First-principles data

Q: What does DFT (LDA) give for BaSrTiSeS3 (space group P21) (remark: doubtful: it includes the strain energy of another functional's geometry)?
A: The formation energy is -1.98 eV per atom.

Q: What does MACE-MPA-0 (machine-learned potential) give for Nb4Mo3Ru intermetallic (space group Pmmm)?
A: The formation energy is -0.19 eV per atom.

Q: What does PET-OMAD-S (machine-learned potential) give for BaSnN2 (space group I-42d)?
A: The formation energy is -0.38 eV per atom.

Q: What does DFT-PBEsol give for CoPdNi2 intermetallic (space group R3m)?
A: The formation energy is 0.06 eV per atom.

Task: estimate the DFT-r2SCAN result for TiIrAgGa intermetallic (space group F-43m).
Answer: formation energy -0.40 eV per atom

Q: What does DFT (LDA) give for K2NaPO4 (space group I-4)?
A: The formation energy is -2.51 eV per atom.

Q: What does DFT-r2SCAN give for Mg2SeTe (space group R3m)?
A: The formation energy is -1.24 eV per atom.

Task: estimate the SCAN+rVV10 result for LiCdP (lithium cadmium phosphide) (space group R-3m).
Answer: formation energy -0.50 eV per atom

Task: estimate the DFT-r2SCAN result for Ga2SbTeSe3 (space group Cm).
Answer: formation energy -0.38 eV per atom

Task: estimate the revTPSS result for Li2BaAsP (space group I4mm) (remark: doubtful: it includes the strain energy of another functional's geometry).
Answer: formation energy -0.94 eV per atom

Q: What does PET-OMAD-S (machine-learned potential) give for Ga3AlAs2P2 (space group Cmm2)?
A: The formation energy is -0.38 eV per atom.

Task: estimate the DFT-PBEsol result for YRu2Zn2C (yttrium ruthenium zinc carbide) (space group P4/mmm).
Answer: formation energy -0.29 eV per atom

Task: estimate the DFT-r2SCAN result for Ag2In2S3Se (space group C2).
Answer: formation energy -0.58 eV per atom

Task: estimate the DFT-r2SCAN result for Cs3TeO4Cl (space group P-43m).
Answer: formation energy -1.67 eV per atom

Task: estimate the PET-OMat-S (machine-learned potential) result for LiSrAs (lithium strontium arsenide) (space group P6_3/mmc).
Answer: formation energy -1.02 eV per atom

Task: estimate the vdW-DF-cx result for Sc3InB4 (scandium indium boride) (space group Pmmm) (remark: doubtful: it includes the strain energy of another functional's geometry).
Answer: formation energy -0.74 eV per atom

Q: What does DFT (LDA) give for PbCdSSe (space group P6_3mc)?
A: The formation energy is -0.40 eV per atom.

Q: What does DFT-r2SCAN give for CdMg2S2Se (space group Imm2)?
A: The formation energy is -1.34 eV per atom.

Q: What does PBEsol+D3(BJ) give for CaZn3Se4 (space group R3m) (remark: doubtful: it includes the strain energy of another functional's geometry)?
A: The formation energy is -0.80 eV per atom.

Q: What does r2SCAN+D4 give for SrCdO2 (strontium cadmium oxide) (space group Pnma)?
A: The formation energy is -2.16 eV per atom.

Q: What does optB88-vdW give for Ba2YAg5S6 (barium yttrium silver sulfide) (space group C2/m) (remark: doubtful: it includes the strain energy of another functional's geometry)?
A: The formation energy is -1.21 eV per atom.

Q: What does rSCAN give for Au4In7Pd intermetallic (space group P-43m)?
A: The formation energy is -0.25 eV per atom.

Q: What does WC give for Na2InGaSe4 (sodium indium gallium selenide) (space group I-4)?
A: The formation energy is -0.84 eV per atom.

Task: estimate the DFT-HSE06 result for Au2ZnSiS4 (space group I-42m).
Answer: formation energy -0.39 eV per atom

Task: estimate the DFT-r2SCAN result for Ta3CN2 (space group Amm2).
Answer: formation energy -1.04 eV per atom

Task: estimate the r2SCAN+SOC result for YScGe (yttrium scandium germanide) (space group P4/nmm).
Answer: formation energy -0.85 eV per atom

Task: estimate the PET-OMAD-S (machine-learned potential) result for Ga2Al2B3Sb7 (space group I-4m2).
Answer: formation energy 0.22 eV per atom

Q: What does DFT-HSE06 give for TaNi5 (space group Cmmm)?
A: The formation energy is -0.12 eV per atom.

Task: estimate the MACE-MPA-0 (machine-learned potential) result for CoCu8 intermetallic (space group I4/mmm).
Answer: formation energy 0.08 eV per atom

Q: What does r2SCAN+D3(BJ) give for MgCd5HfO8 (magnesium cadmium hafnium oxide) (space group Immm) (remark: doubtful: it includes the strain energy of another functional's geometry)?
A: The formation energy is -1.92 eV per atom.

Task: estimate the LAK result for ScAgSiSn (space group Pmmm).
Answer: formation energy -0.07 eV per atom

Task: estimate the DFT-r2SCAN result for Ca2Rh intermetallic (space group I4/mmm).
Answer: formation energy -0.31 eV per atom